Computed values

When interstitial Fe diffusion in rock-salt MgO (path: the lowest for long-range travel, charge 0) is calculated with DFT-HSE06 (remark: a rival form or path lies close; not checked against measurements), the migration volume ΔVm = ∂Em/∂P is -1.1 Å^3.

We ran DFT-HSE06 on N migration by the vacancy mechanism in wurtzite BeO (P63mc) (path: the lowest for long-range travel within one plane, on O's site, paired with a vacancy of O, charge -1) (remark: a rival form or path lies close; not checked against measurements) and found that its migration volume ΔVm = ∂Em/∂P is 4.6 Å^3, its strain derivative of the migration barrier for biaxial strain in the (001) plane (tensile positive) is -140 meV/%, its lowest (signed) strain coefficient of the migration energy among orientations, under uniaxial tension along [100] is -84 meV/% and its max. dE_m/dε over orientations (uniaxial stress ∥ [100], tensile ε > 0) is 10 meV/%.

When interstitial Au diffusion in sinoite (Si₂N₂O) (path: the lowest for long-range travel along one line, charge -1) is calculated with DFT-r2SCAN (remark: a rival form or path lies close; not checked against measurements), the migration volume ΔVm = ∂Em/∂P is 2.7 Å^3, the strain derivative of the migration barrier for biaxial strain in the (001) plane (tensile positive) is -67 meV/% and the dE_m/dε (uniaxial stress ∥ [100], tensile ε > 0) is -22 meV/%.